Simulation summary

With r2SCAN+rVV10 with HSE06 band edges, we obtain for a Mo0.5W0.5S2/WTe2 heterobilayer (remark: this method failed a lab check: barrier for holes) a hole barrier from the lower sheet into the upper of 1.277 eV.
Calculations on a MgPSe3/SnSe2 heterobilayer with r2SCAN+rVV10 with HSE06 band edges (remark: this method failed a lab check: barrier for holes) yield a hole barrier from the lower sheet into the upper of 0.117 eV.
With r2SCAN+rVV10 with HSE06 band edges, we obtain for a Bi2Te2S/ZrS3 heterobilayer (remark: this method failed a lab check: barrier for holes) a hole barrier from the lower sheet into the upper of -0.954 eV.
Calculations on a WSi2N4/SbI3 heterobilayer with r2SCAN+rVV10 with HSE06 band edges (remark: this method failed a lab check: barrier for holes) yield a hole barrier from the lower sheet into the upper of -0.777 eV.
With r2SCAN+rVV10 with HSE06 band edges, we obtain for PbBi2Te4 on ZrSeS (remark: this method failed a lab check: barrier for holes) a hole barrier from the lower sheet into the upper of -0.594 eV.
With r2SCAN+rVV10 with HSE06 band edges, we obtain for a ZrSe2/PtS2 heterobilayer (remark: this method failed a lab check: barrier for holes) a hole barrier from the lower sheet into the upper of -0.904 eV.
Calculations on a SnSe2/PbI2 heterobilayer with r2SCAN+rVV10 with HSE06 band edges (remark: this method failed a lab check: barrier for holes) yield a hole barrier from the lower sheet into the upper of -0.323 eV.
With r2SCAN+rVV10 with HSE06 band edges, we obtain for a Mo0.5W0.5Te2/PtSe2 heterobilayer (remark: this method failed a lab check: barrier for holes) a hole barrier from the lower sheet into the upper of -0.782 eV.
With r2SCAN+rVV10 with HSE06 band edges, we obtain for a MoSi2N4/PbI2 heterobilayer (remark: this method failed a lab check: barrier for holes) a hole barrier from the lower sheet into the upper of -0.820 eV.
Calculations on WSSe on MoTeS with r2SCAN+rVV10 with HSE06 band edges (remark: this method failed a lab check: barrier for holes) yield a hole barrier from the lower sheet into the upper of -0.951 eV.
Calculations on PtSTe on Mo0.5W0.5Se2 with r2SCAN+rVV10 with HSE06 band edges (remark: this method failed a lab check: barrier for holes) yield a hole barrier from the lower sheet into the upper of -0.406 eV.
With r2SCAN+rVV10 with HSE06 band edges, we obtain for an In2Se3-oct/GeSe heterobilayer (remark: unreliable, as it has next to no gap; this method failed a lab check: barrier for holes) a hole barrier from the lower sheet into the upper of 1.247 eV.
Calculations on a WSeTe/MgAl2Se4 heterobilayer with r2SCAN+rVV10 with HSE06 band edges (remark: this method failed a lab check: barrier for holes) yield a hole barrier from the lower sheet into the upper of -0.708 eV.
With r2SCAN+rVV10 with HSE06 band edges, we obtain for a PtSTe/PbI2 heterobilayer (remark: this method failed a lab check: barrier for holes) a hole barrier from the lower sheet into the upper of -1.820 eV.
With r2SCAN+rVV10 with HSE06 band edges, we obtain for WSTe on PtSSe (remark: this method failed a lab check: barrier for holes) a hole barrier from the lower sheet into the upper of -1.299 eV.
Calculations on a MoTe2/InSe heterobilayer with r2SCAN+rVV10 with HSE06 band edges (remark: this method failed a lab check: barrier for holes) yield a hole barrier from the lower sheet into the upper of -1.311 eV.